Simulation summary

crystal & space group & case & functional & remark & result \\
\hline
Ca$_{2}$Rh$_{5}$GaSi$_{2}$ & #127 & - & r2SCAN & - & mean interband ε2 from 800 to 2500 nm 30 \\
YRu2B2 & Fddd & - & r2SCAN & - & elastic constant (C44) 45.9 GPa; elastic constant (C55) 39.5 GPa; elastic constant (C66) 98.3 GPa \\
Ta$_{5}$Al$_{2}$Sn & #69 & - & r2SCAN & - & reflectance (450 nm) 50 %; reflectance (550 nm) 51 %; reflectance (633 nm) 53 %; reflectance (650 nm) 53 % \\
rhombohedral NdOF & #166 & - & r2SCAN & - & electron mass (in the ab plane) 0.82 m_e \\
Ca$_{3}$Pm$_{2}$UAs$_{6}$ & #12 & - & r2SCAN+rVV10 shifted to the HSE06 gap & - & refractive index at 589 nm (nearly perpendicular to the ab plane) 3.38; refractive index at 589 nm (at 3° from a) 4.92; refractive index at 589 nm (along b) 5.00 \\
SrCa$_{10}$Mg$_{2}$ & #69 & - & r2SCAN & - & plasma frequency 3.11 eV; rms Fermi velocity 3.68 ×10⁵ m/s; resistivity times mean free path 20.6 ×10⁻¹⁶ Ω m²; lowest plasma frequency 2.79 eV; highest plasma frequency 3.54 eV; resistivity times mean free path along best axis 17.0 ×10⁻¹⁶ Ω m² \\
CrIr5P & P4/mmm & - & r2SCAN & - & states at Fermi level with spin-orbit coupling 0.53 per eV per atom; cohesive energy with spin-orbit coupling 5.79 eV/atom \\
MgCoRu$_{2}$C & #123 & - & r2SCAN & - & plasma frequency 3.20 eV; rms Fermi velocity 2.63 ×10⁵ m/s; resistivity times mean free path 14.1 ×10⁻¹⁶ Ω m²; lowest plasma frequency 2.62 eV; highest plasma frequency 3.46 eV; resistivity times mean free path along best axis 12.4 ×10⁻¹⁶ Ω m² \\
Y$_{2}$MgGeC & #123 & - & r2SCAN & - & permittivity at 633 nm (ε1) 12; permittivity at 633 nm (ε2) 17 \\
LiFeHP$_{2}$O$_{7}$ & #2 & - & r2SCAN+U shifted to the HSE06 gap & - & refractive index at 589 nm (at 44° from b) 1.64; refractive index at 589 nm (at 17° from a) 1.66; refractive index at 589 nm (at 52° from c) 1.69 \\
CaLaCu$_{10}$ & #47 & - & r2SCAN & - & interband ε2 (0.5 eV) 116; interband ε2 (0.75 eV) 58; interband ε2 (1 eV) 35; interband ε2 (1.25 eV) 21; interband ε2 (1.5 eV) 13; interband ε2 (2 eV) 9.4 \\
C$_{10}$H$_{20}$CdN$_{10}$O$_{10}$ & #2 & - & r2SCAN+rVV10 & - & volume 9 Å³/atom \\
Ba2ZnIn2 & C2/m & - & r2SCAN & - & unscreened plasma energy of free electrons 2.25 eV; least unscreened plasma energy over polarisations 1.98 eV; lowest plasmon 9.91 eV; sunlight absorbed by an opaque piece 48 %; daylight through a 10 nm film 27 %; width of hyperbolic range 0.00 eV \\
K$_{3}$Na$_{3}$PbCl$_{8}$ & #166 & - & r2SCAN shifted to the HSE06 gap + spin-orbit coupling & - & refractive index at long wavelengths 1.68; electronic permittivity 2.82; refractive index at 589 nm 1.71; birefringence at long wavelengths 0.008; birefringence at 589 nm 0.010; Abbe number 27 \\
Ag2Au5Zn & I4/mmm & - & r2SCAN & - & bulk modulus 136 GPa \\
NiPdZnAl & #99 & - & r2SCAN & - & electrons per atom (filled shells, Ni 3d) 9.0; band centre from the Fermi level (filled shells, Ni 3d) -2.08 eV; electrons per atom (filled shells, Pd 4d) 9.4; band centre from the Fermi level (filled shells, Pd 4d) -3.81 eV; electrons per atom (filled shells, Zn 3d) 10; band centre from the Fermi level (filled shells, Zn 3d) -7.55 eV \\
Hg$_{3}$Ta$_{2}$(SO$_{4}$)F$_{10}$ & #43 & - & r2SCAN+rVV10 & - & bulk over shear modulus 2.86; longitudinal sound speed 2.55 km/s; transverse sound speed 1.25 km/s; mean sound speed 1.40 km/s; Debye temperature 167 K; minimum lattice thermal conductivity 0.45 W/(m K) \\
MnRhPtGa & #47 & - & r2SCAN & - & mean Bader basin volume (Mn) 9.9 Å³; mean Bader basin volume (Rh) 16.6 Å³; mean Bader basin volume (Pt) 19.1 Å³; mean Bader basin volume (Ga) 11.3 Å³ \\
V$_{4}$CoIr$_{4}$ & #139 & Ir-193 Mossbauer data & r2SCAN & - & isomer shift against Ir metal (Ir) 1.36 mm/s \\
Ba$_{3}$Te$_{2}$O$_{9}$ & #194 & - & r2SCAN & - & bulk modulus 76 GPa \\
NbMo$_{7}$ & #123 & - & r2SCAN & metallic, and in good metals electrons carry most of the heat & electronic thermal conductivity by Wiedemann Franz at 300 K 110 W/(m K); bulk over shear modulus 2.19; longitudinal sound speed 6.47 km/s; transverse sound speed 3.45 km/s; mean sound speed 3.85 km/s; Debye temperature 456 K; minimum lattice thermal conductivity 1.2 W/(m K) \\
Sc$_{6}$Ir$_{5}$Al & #71 & - & r2SCAN & - & states at the Fermi level per eV per atom of its element (Sc 3d) 0.043; states at the Fermi level per eV per atom of its element (Ir 5d) 0.17; states at the Fermi level per eV per atom of its element (Al 3p) 0.12 \\
La5Pt2O12 & C2/m & - & r2SCAN & - & states at the Fermi level per eV per atom of its element (La 5d) 0.039; states at the Fermi level per eV per atom of its element (La 4f) 0.012; states at the Fermi level per eV per atom of its element (Pt 5d) 1.07; states at the Fermi level per eV per atom of its element (O 2p) 0.27 \\
Hf2TiNi2Pt2As4 & Pm & - & r2SCAN & metallic, and in good metals electrons carry most of the heat & bulk over shear modulus 2.29; longitudinal sound speed 4.44 km/s; transverse sound speed 2.33 km/s; mean sound speed 2.61 km/s; Debye temperature 305 K; minimum lattice thermal conductivity 0.78 W/(m K) \\
AcAlOsO$_{6}$ & #149 & - & r2SCAN & - & mean Bader charge (Al) 2.59 e; mean Bader charge (Ac) 2.43 e; mean Bader charge (Os) 2.56 e; mean Bader charge (O) -1.26 e \\
TlCuPaS$_{4}$ & #11 & - & r2SCAN & - & mean Bader charge (Tl) 0.69 e; mean Bader charge (Cu) 0.52 e; mean Bader charge (Pa) 2.30 e; mean Bader charge (S) -0.88 e \\
AgMnF4 & P21/c & - & r2SCAN+U & - & magnetisation 0.60 T \\
Ba3SnBr2 & Immm & - & r2SCAN+rVV10 & - & electrons per atom (filled shells, Br 4p) 5.8; band centre from the Fermi level (filled shells, Br 4p) -5.53 eV \\
RaNiIO6 & P312 & - & r2SCAN & - & electrons per atom (filled shells, Ni 3d) 8.1; band centre from the valence band top (filled shells, Ni 3d) -2.49 eV; electrons per atom (filled shells, I 5p) 1.4; band centre from the valence band top (filled shells, I 5p) -6.93 eV; electrons per atom (filled shells, O 2p) 5.0; band centre from the valence band top (filled shells, O 2p) -3.40 eV \\
ordered SrMg$_{0.5}$Zn$_{1.5}$Al$_{2}$ & #115 & - & r2SCAN & - & width of hyperbolic range 0.00 eV; mean interband ε2 from 800 to 2500 nm 20 \\
Sr2MgTaO6 & Fm-3m & - & r2SCAN & - & mean Bader basin volume (Sr) 16.4 Å³; mean Bader basin volume (Mg) 4.3 Å³; mean Bader basin volume (Ta) 8.6 Å³; mean Bader basin volume (O) 13.8 Å³ \\
Ca$_{2}$MgPtAl$_{3}$Ge$_{2}$ & #38 & - & r2SCAN & - & shear modulus 57.0 GPa; Young's modulus 138 GPa; Poisson ratio 0.21; density 5.04 g/cm³; hydrostatic bulk modulus 79.5 GPa; universal anisotropy index 0.17 \\